compound & space group & system & method & remark & result & experiment \\
\hline
Y₂S₃ (yttrium sulfide) & P3̄m1, No. 164 & - & rVV10 & - & formation energy from the elements -2.18 eV per atom & Y2S3 (P21/m): formation enthalpy -1180 kJ/mol (298 K) \\
B2 PdIn & - & - & SOGGA & - & DOS within ~0.2 eV of EF 0.332 states/eV per atom; Fermi-surface average of vF 10.34 10⁵ m/s & - \\
CsKPdCl4 & Pmmm & +3% biaxial strain in the (001) plane, other dimensions held & GGA-PBEsol & without LO-TO splitting & highest optical phonon frequency at Γ 329 1/cm & - \\
intermetallic WPtAg & P4/nmm, No. 129 & - & HSE06 hybrid DFT & - & lowest ω_opt(Γ) (< 0 if imaginary) 38.32 1/cm & - \\